First-principles data

- SiO2 (amorphous, dried, strained and exposed Si sites, 1.4 free OH/nm²), band of the rock of CH3 bonded to Si (mixed with the antisymmetric Si-C stretch of CH3 bonded to Si; the 3rd highest in wavenumber of 3 such; 3 modes per cell) at the reacting site after the step O-H* + SiMe3(NMe2) → O-SiMe3* + HNMe2, slab model with a cell area of 1.5 nm²: r2SCAN+rVV10 (remark: such values missed their lab check in r2SCAN+rVV10; one small patch, and a learned potential made the glass; the product may have lower forms) intensity-weighted centroid of the harmonic frequencies 693 cm^-1, harmonic frequency with H replaced by D 544 cm^-1
- dimerized Si(100) slab (2×1 reconstruction, one terminal H per dimer atom), band of the twist of CH2 bonded to two C (mixed with the twist of CH2 bonded to C and Si; one mode per cell) at the reacting site after the step Si-H* + Si(nPr)Cl3 → Si-Si(nPr)Cl2* + HCl, slab model with a cell area of 1.2 nm²: r2SCAN+rVV10 (remark: the product may have lower forms) harmonic normal-mode frequency 1317 cm^-1, harmonic frequency with H replaced by D 967 cm^-1
- NH2/NH-terminated β-Si3N4(0001) (6.0 NH2 nm⁻², 6.0 NH nm⁻²), band of the scissor of NH2 bonded to Hf and Si (the higher in wavenumber of 2 such; one mode per cell) at the reacting site after the step N-H* + Hf(OMe)4 → N-Hf(OMe)3* + MeOH, slab model with a cell area of 1.5 nm²: PBEsol (remark: such values missed their lab check in r2SCAN+rVV10; the product may have lower forms) harmonic normal-mode frequency 1521 cm^-1
- baddeleyite-type HfO2, complex formed by a tin substitutional on hafnium and an interstitial nitrogen atom, charge +3, C1 symmetry, local vibrational mode: the 2nd highest of 2: PBEsol at r2SCAN's lattice (remark: its lab check passed, but had no case like this; the structure may be metastable in r2SCAN; may lie within the host's longitudinal optical band) harmonic vibrational frequency (96-site supercell, single k-point) 862 cm^-1